Formula	Space group	Functional	Remark	E_mix (ref. NaBa4Ta3O12 and NaSr4Ta3O12, both Im-3m) [meV atom⁻¹]
Ta3SrBa3NaO12	R-3m, no. 166	r2SCAN+rVV10	doubtful: the cell and its end members may not have kept one structure	1.968